C1 N3 Nb1 Ti3 (space group Pmm2)
functional: DFT-r2SCAN
formation energy: -1.6 eV per atom